1. ordered CuGa<sub>0.5</sub>Al<sub>0.5</sub>O<sub>2</sub> (#164), (10-11) surface, terminated by half a layer of Ga, with O beneath: r2SCAN E<sub>vac</sub> − E<sub>F</sub> 4.15 eV
2. SnNbS<sub>2</sub> (#194), (10-11) surface, terminated by half a layer of Sn, with S beneath: r2SCAN E<sub>vac</sub> − E<sub>F</sub> 4.46 eV
3. ScRh<sub>2</sub>Ge (#139), (101) surface, terminated by half a layer of Sc, with Rh beneath: r2SCAN E<sub>vac</sub> − E<sub>F</sub> 2.82 eV
4. high-temperature V3O5 (C2/c), (132) surface, ending in V3O5 over V3O5: r2SCAN E<sub>vac</sub> − E<sub>F</sub> 4.62 eV
5. Zr<sub>6</sub>Pd<sub>7</sub>Al<sub>16</sub> (#225), (100) surface, terminated by 4 Al, with Zr beneath: r2SCAN E<sub>vac</sub> − E<sub>F</sub> 4.37 eV
6. CaRh<sub>2</sub>P<sub>2</sub> (#139), (001) surface, P-terminated, with 2 Rh beneath: r2SCAN E<sub>vac</sub> − E<sub>F</sub> 4.80 eV
7. DyCr<sub>6</sub>Ge<sub>6</sub> (#38), (100) surface, Ge-terminated, with 3 Cr beneath: r2SCAN E<sub>vac</sub> − E<sub>F</sub> 4.95 eV
8. YCoGa5 (P4/mmm), (100) surface, ending in half a plane of Ga over YCoGa2: r2SCAN E<sub>vac</sub> − E<sub>F</sub> 4.36 eV
9. orthorhombic Co<sub>2</sub>P, (001) surface, Co-terminated, with P beneath: r2SCAN E<sub>vac</sub> − E<sub>F</sub> 4.72 eV
10. YbCd<sub>2</sub>Sb<sub>2</sub> (#164), (0001) surface, Cd-terminated, with Sb beneath: r²SCAN+rVV10 E<sub>vac</sub> − E<sub>F</sub> 3.46 eV
11. rhombohedral Ni3Se2 (R32), (10-11) surface, ending in NiSe over Ni: r2SCAN E<sub>vac</sub> − E<sub>F</sub> 4.59 eV
12. ScRhAs (#189), (11-21) surface, RhAs-terminated, with Sc beneath: r2SCAN E<sub>vac</sub> − E<sub>F</sub> 4.05 eV